Computed values

Formula & Space group & Case & Method & Result \\
\hline
C16H16N2S4 & P-1, #2 & external pressure of 2 GPa & rVV10 & volume 9.5 Å³ per atom \\
CoCu4Ti7 & Cmm2, #35 & - & DFT (r2SCAN) & calculated band gap 0.00 eV \\
Sr2ZnPSb & Cmc21 & at 4 GPa & EV93 & onset of strong absorption (10 per μm) 1.891 eV; reflectance at 589 nm 36.88 %; refractive index at 589 nm 3.973; extinction coefficient at 589 nm 0.667; refractive index at 193 nm 1.277; extinction coefficient at 193 nm 1.892 \\
Heusler FeCo2Ge & Fm-3m & -2% biaxial strain in the (110) plane & DFT-PBEsol & mean Fermi velocity 2.206 10⁵ m/s; spin polarisation near the Fermi level -66.45 %; largest spin moment on one atom 2.748 μB; energy relative to the unstrained cell 11.53 meV/atom; mean in-plane stress, positive in tension -8.071 GPa \\